SnZnO2 in P4mm
functional: PBE+D3(BJ)
hole effective mass (harmonic mean over directions): 1.166 m_e
c11: 90.41 GPa
c12: 90.67 GPa
c13: 14.89 GPa
c33: 21.27 GPa

Hf3ZrO8 in P1, +1.5% biaxial strain in the (001) plane
functional: r²SCAN
hole effective mass (harmonic mean over directions): 1.775 m_e
mean in-plane stress (negative in compression): 6.997 GPa

MgTiO3 in C2/m, +2% biaxial strain in the (001) plane
functional: r²SCAN
hole effective mass (harmonic mean over directions): 2.738 m_e
strain energy per atom: 6.784 meV/atom
mean in-plane stress (negative in compression): 5.119 GPa

WO3 in P4/nmm, ε_biax = -1.5% in the (100) plane
functional: r²SCAN
remark: doubtful
hole effective mass (harmonic mean over directions): 1.613 m_e

SnSi5C6 in C2, under 15 GPa
functional: PBE
hole effective mass (harmonic mean over directions): 0.566 m_e

AsNbO4 in Pnna
functional: PBE
remark: doubtful
hole effective mass (harmonic mean over directions): 3.402 m_e

YCdInO4 in R3m
functional: PBEsol
hole effective mass (harmonic mean over directions): 1.970 m_e

γ-Ge3N4 in Fd-3m
functional: PBEsol
remark: doubtful
hole effective mass (harmonic mean over directions): 0.930 m_e

Zr3Sn3N8 in R-3m
functional: WC
remark: doubtful
hole effective mass (harmonic mean over directions): 0.791 m_e

PbZnSSe in P3m1, at 4 GPa
functional: PBE
hole effective mass (harmonic mean over directions): 0.659 m_e

GaMgInO4 in R3m, at 7.5 GPa
functional: PBEsol
remark: doubtful
hole effective mass (harmonic mean over directions): 2.469 m_e

MgZnSSe in P3m1, at 3 GPa
functional: PBEsol+U
hole effective mass (harmonic mean over directions): 0.462 m_e